Computed values

According to DFT (r2SCAN), V_N^{×} in Mo6Ni3GaN2 (#5) (nitrogen-rich environment) has a formation energy E_f of 1.31 eV.
At the r2SCAN+rVV10 level, V_Ag^{×} in Ba4Ag2As2SeS (#164) (silver-rich environment) shows a formation energy E_f of 0.49 eV.
According to DFT (PBEsol), V_Hf^{×} in Hf2Ru (#164) (hafnium-rich environment) has a formation energy E_f of -0.56 eV.
According to DFT (r2SCAN), V_N^{×} in Ni13Pd4PtIn6N4 (#123) (nitrogen-rich environment) has a formation energy E_f of 0.43 eV.
According to DFT (r2SCAN), V_O^{×} in fergusonite yttrium niobate (oxygen-rich environment) has a formation energy E_f of 6.11 eV.
At the DFT (r2SCAN) level, a neutral Zn vacancy in HfPd2Zn (Fm-3m) (Zn-rich) shows a formation energy E_f of 1.99 eV.
At the DFT (r2SCAN) level, V_N^{×} in Mn5FeCr6N12 (#123) (nitrogen-rich environment) shows a formation energy E_f of 0.63 eV.
According to DFT (r2SCAN), V_Ga^{×} in Sc4Ag2GaAl (#123) (gallium-rich environment) has a formation energy E_f of 2.71 eV.